r²SCAN+rVV10//rev-vdW-DF2 run on N(CH3)3 adsorbed on Al/Cu-terminated η2-CuAl (001) (b < c < a axis convention) (remark: the same calculation in rev-vdW-DF2 missed its lab check on binding energies) finished: harmonic Gibbs free energy of adsorption at 10 Pa and 200 °C = -0.07 eV, harmonic Gibbs free energy of adsorption at 10 Pa and 300 °C = 0.18 eV, harmonic Gibbs free energy of adsorption at 10 Pa and 400 °C = 0.43 eV
ωB97M-V//ωB97X-D3(BJ) run on gas-phase dissociative ionization e⁻ + CoCp(CO)(NCMe) → CoCp(NCMe) + CO⁺ + 2 e⁻, NCMe: acetonitrile (remark: not checked against measurements; the double hybrid and the other functionals disagree; a ground state's spin is unsure) finished: thermochemical threshold at 0 K = 14.96 eV
HSE06 on r²SCAN geometries run on amorphous oxide with a metal composition of In:Ga:Zn = 1:1:4, Zn atom (bonded to 4 O; 3.61 Å from the defect) at an O vacancy holding one H (charge -1; as H on metal; the missing O was bonded to 2 Ga and 2 Zn; nearest metals Zn at 1.3 Å, Ga at 1.9 Å, Ga at 2.4 Å, Zn at 2.5 Å and Zn at 2.9 Å) (remark: such values missed their lab check; a learned potential made the glass; metals trap two of the electrons, and in HSE06 such forms are almost never as stable as charge +1) finished: ⁶⁷Zn quadrupolar coupling constant C_Q = 13.2 MHz
PBEsol on HSE06 geometries run on hexagonal GaN, fluorine–manganese defect pair (F_{N}–Mn_{Ga}), charge +2, spin 2, about Cs symmetry, nucleus: Ga with 4 N at 1.93 to 1.97 Å, 3.02 Å from the atom with the most spin, mean of 2 alike (remark: the isotropic part lacks core polarization) finished: isotropic hf interaction constant a of ⁶⁹Ga = 15.7 MHz, ⁶⁹Ga anisotropic hyperfine parameter b (A∥ = a + 2b) = 1.42 MHz
HSE06 (partly with r²SCAN force constants) + T-matrix and Boltzmann transport run on 4H-SiC (space group #186), lanthanum on the carbon site, 4H polytype, hexagonal (h) C site, charge +2, 1 unpaired electron, La relaxed off the site, no free-carrier scattering, averaged over directions (remark: the same calculation in r2SCAN missed its lab check on dopants that give free carriers; the defect's scattering is probably a little low; leaves out scattering by the defect's spin or reorientation; from a small supercell, whose images affect the defect strongly) finished: defect density required to reduce the lattice thermal conductivity by 10% at 300 K = 1.1e+18 per cm³, defect density required to reduce the lattice thermal conductivity by 50% at 300 K = 2.1e+19 per cm³
harmonic transition-state theory on r²SCAN+rVV10//rev-vdW-DF2 run on surface reaction CHCHCHCCHCH* + O* ⟶ CHCHCCHCHC* + OH* on the Rh(100) slab (remark: the same calculation in rev-vdW-DF2 missed its lab check on barriers) finished: 200 °C forward rate constant per site at unit coverages, log10(k/s⁻¹) = 5.7, 300 °C forward rate constant per site at unit coverages, log10(k/s⁻¹) = 6.9, 400 °C forward rate constant per site at unit coverages, log10(k/s⁻¹) = 7.7, log10 of the site-normalized backward rate constant in s⁻¹ at unit coverages, 300 °C = 5.3
r²SCAN+rVV10 run on adsorbed 5-atom Mo cluster on the clean hexagonal La2O3 (0001) facet, lowest flat-lying form finished: minimum intra-cluster Mo-Mo bond length = 2.13 Å, shortest distance to a surface O atom = 2.09 Å, net Bader charge of the cluster = 0.58 e, m_s of the cluster (Hirshfeld, net) = 0.3 Bohr magnetons, binding energy of the cluster to the surface, relative to the free cluster in the same frozen geometry (positive if bound) = 7.49 eV
transition-state theory on r²SCAN+rVV10 run on a single Y adatom on bare AlN(10-10) (remark: this method missed its lab check on barriers) finished: single-path hopping rate in the second most favorable direction at 25 °C = 4.4e-33 s⁻¹, single-path hopping rate in the second most favorable direction at 100 °C = 5.9e-24 s⁻¹, single-path hopping rate in the second most favorable direction at 250 °C = 1.5e-13 s⁻¹, single-path hopping rate in the second most favorable direction at 400 °C = 8.8e-08 s⁻¹
r²SCAN+rVV10 run on vacuum-separated Hf0.5Zr0.5O2 (100) slab containing 8 cation planes and constructed from the tetragonal structure (space group P42/nmc), indexed on a 3.6 × 3.6 × 5.2 Å cell, Hf and Zr in alternate planes, with 3 NH3 taken up on each face per 37 Å² cell (remark: not checked against measurements) finished: surface stress f_xx (x along the 5.18 Å cell edge, tensile > 0) = -0.32 N/m, τ_⊥ (surface stress normal to the 5.18 Å cell edge, tension positive) = 3.72 N/m, surface shear stress magnitude along the 5.18 Å cell vector = 0.07 N/m
r²SCAN+rVV10 run on orthorhombic antipolar Hf0.5Zr0.5O2 (space group No. 61, Pbca) containing scandium on 12.5% of its cation sites and charge-balancing oxygen vacancies on 3.12% of its O sites, clamped to the polar phase's (001) plane at 0% biaxial strain, in its own lowest orientation, one quasi-random Hf14Zr14Sc4O62 cell (remark: not checked against measurements) finished: relative energy (polar Pca2_1 film = 0) = -7.0 meV per formula unit
DD-PBE0 on HSE06 geometries run on HfSiO4 (space group I41/amd), B on Si's site next to P on Si's site, charge +1, spin 1/2, about Cs symmetry, nucleus: P with 4 O at 1.54 Å, part of the defect, 5.03 Å from the atom with the most spin finished: integrated spin magnetization in the atom's Voronoi volume = 0.000 electrons
rev-vdW-DF2 run on MoF5 on Si-terminated Mo3Si(110) with 3.0 preadsorbed N(CH3)2 per nm², 1.35 nm² cell (remark: this method missed its lab check on clean surfaces; the layer rearranges into a higher form than its reference, and a lower one may exist) finished: energy of adsorption (negative = exothermic) = -2.53 eV
PBE0-D3(BJ)/SMD//B3LYP-D4 run on aq. reaction producing H2SO4 + SiH(OH)(GeH3)2 from S(O)2(OH)(OOH) + SiH2(GeH3)2, undissociated molecules at 1 mol/L in pure water, no explicit solvent (remark: checked against only a few measurements) finished: reaction free energy at 25 °C = -417.5 kJ/mol
DFT-PBEsol run on Ti at the coincidence interface of Mo(110) with Ti(0001), one solute atom per 1.05 nm², matched at 15:14 surface cells, rotated by 0.4°, Ti strained by 1.4% and -0.6% (remark: not checked against measurements; an idealized interface, with no sites tried inside the Ti; the partner has distorted; a lower, rearranged form isn't counted) finished: lowest segregation energy, referenced to a substitutional site in bulk Mo (negative values favour segregation) = 0.17 eV
RPBE run on single W adatom on the Ru(0001) surface whose outermost layer is one-quarter Ir (remark: the same calculation in r2SCAN+rVV10 missed its lab check on metal adatoms; the added element's arrangement is assumed) finished: adsorption energy referenced to the isolated gas-phase atom (negative if bound) = -6.236 eV
HSE06 ΔSCF on r²SCAN+rVV10 geometries run on α-cristobalite SiO2(101) surface with 4.9 single silanol groups per nm², O atom (in C8H24N4O3Ta; bonded to C, O and Ta) of the adsorbed product of the step O-Ta(NMe2)4* + O3 → O-Ta(NMe2)3(NMeCH2-OOOH)* (earlier: Ta(NMe2)5 binds at O-H and loses NMe2 as HNMe2), coverage 0.61 per nm² (remark: not checked against measurements; the product may have lower forms; less sure, as electrons probably drifted into a level that the hole pulls down) finished: ΔBE(O 1s) vs. O bonded to O in O3(g) = -2.72 eV
r²SCAN ΔSCF run on zinc-blende SiGe (space group F-43m), Sb on Si's site next to Sn on Ge's site, an ordered alloy, charge +1, atom: Sn with 3 Si at 2.53 Å and 1 Sb at 2.75 Å, part of the defect (remark: such values missed their lab check, which had only other elements; the reference defect: metastable, as the same atoms form a lower defect; one k-point can split like atoms by about 0.3 eV) finished: Sn 3d XPS chemical shift vs. Sn on the Ge site (q = 0) = 0.51 eV, Sn 3d BE shift due to initial-state effects, relative to the Sn-on-Ge defect at q = 0 = 0.53 eV, Sn 3d XPS shift due to final-state effects (referenced to tin substituting for germanium in the 0 charge state) = -0.02 eV
DFT-HSE06 run on near-interface V_As plus F for Al2O3 on Ga-terminated GaAs(001), 1.7 Å into the GaAs from interface 1, the upper cation-terminated (001) face of GaAs against Al2O3 (remark: one site in one model; a metastable level; this method missed its lab check) finished: ε(+2/+1) − E_VBM, GaAs = 0.73 eV
LAK ΔSCF on r²SCAN geometries run on amorphous form of Ga2O3, Ga atom (neighbours O at 1.82, 1.97, 2.06 and 2.09 Å; H at 1.57 Å; nearest metal Ga at 3.12 Å; 1.57 Å from the defect) at an O vacancy holding one H (charge -1; as H on metal; the missing O was bonded to 3 Ga; nearest metals Ga at 1.4 Å, Ga at 1.7 Å, Ga at 2.1 Å, Ga at 3.1 Å and Ga at 3.5 Å) (remark: not checked against measurements; a learned potential made the glass; metals trap two of the electrons; without the cell's charged background, about 0.2 eV higher per unit of positive charge) finished: Ga 2p chemical shift in binding energy, referenced to the average of all Ga sites in the defect-free film = -0.64 eV
r²SCAN on r²SCAN+rVV10 geometries run on ZnO(10-10) (wurtzite, clean surface), Cl atom (in Cl2Si; bonded to Si; one of 2 alike) of the adsorbed product of the step SiCl3* → SiCl2* + Cl* (earlier: Si2Cl6 dissociates at its bond to SiCl3; SiCl3 = trichlorosilyl), coverage 0.75 per nm² (remark: the product may have lower forms) finished: atoms-in-molecules (AIM) charge on Cl in the ground state = -0.73 e, Cl Bader charge (core-hole state, incl. hole charge) = 0.00 e, gain in QTAIM electron population of the adsorbate due to the core hole (exaggerates the charge transfer) = 0.19, max–min spread in initial-state Cl 2p3/2 chemical shifts among like atoms = 0.13 eV
LAK with a full core hole on r²SCAN geometries run on non-crystalline In-Ga oxide of metal composition In:Ga = 3:1, O atom (neighbours Ga at 1.81 Å (which has 4 O), Ga at 1.87 Å (5 O), In at 2.20 Å (6 O)), defect-free, quenched sample 5, 1 eV broadening, energy scale calibrated to ZnO's measured peak (remark: such values missed their lab check; a learned potential made the glass) finished: onset energy of the oxygen K-edge NEXAFS spectrum at the 0.25 Mb level = 532.10 eV, absorption-weighted mean photon energy ⟨E⟩ at the O K edge from 528 to 548 eV = 538.93 eV, O K-edge NEXAFS peak position (1st of 3) = 534.3 eV, energy position of oxygen K-edge XANES peak 2 of 3 = 537.5 eV, O K-edge absorption peak energy (3rd of 3 peaks) = 541.4 eV
r²SCAN on r²SCAN+rVV10 geometries run on amorphous SiO_x network with stoichiometry x = 1.75 (represented by Si40O70), reaction Si-Si + NH3 → Si-NH2 + H-Si of one molecule with one Si-Si bond, at one 2.3 Å bond picked for a low product, with the attacked Si bonded to 3 O and 1 Si, and the leaving Si to 3 O and 1 Si at angles of 110°, 110° and 111° to the bond (remark: not checked against measurements; the glass is a bond-switching model) finished: energy of the molecular precursor state relative to the gas-phase molecule plus the empty glass = 0.16 eV
PBE0-D3(BJ)/SMD//B3LYP-D4 run on the aqueous cleavage of the Si-O bond of Si(OSiH3)F2-OSiH3 (a cluster model of SiO2) by OH⁻, 6 further explicit waters, etchant at 1 mol/L, an alternative to the lowest path found, associative path (remark: this method missed its lab check) finished: ΔG‡(25 °C, largest rise from reactants or any earlier minimum) = 63.1 kJ/mol
r²SCAN + harmonic transition-state theory run on tetragonal niobium nitride (Nb4N3) (space group #139), fluorine interstitial migration, at rest F takes a site of N and pushes that atom out, in the slowest direction, nearly isotropic (remark: not checked against measurements; the lowest interstitial has a host atom off its site, which may take a high barrier to reach; most of the impurity would be trapped at vacancies, so a measured diffusivity would be lower) finished: log₁₀ D (D in m²/s) at 100 °C = -49.1, log₁₀ D (D in m²/s) at 400 °C = -30.1, log₁₀ D (D in m²/s) at 800 °C = -21.3, diffusion activation energy Q (from the slope of the Arrhenius plot at 400 °C) = 3.15 eV, base-10 logarithm of the Arrhenius prefactor for diffusion in m²/s at 400 °C = -6.5